Calculated properties

[r2SCAN] ordered Ga0.875Al0.125P(100) surface in F-43m, cubic, terminated by a half layer of Ga over 4 P: surface energy per unit area = 1.25 J/m²
[r2SCAN] LaRhSn2(150) surface in Cmcm, orthorhombic, terminated by 2 Rh over Sn: scalar surface stress ½ Tr f (positive if tensile) = 0.9 N/m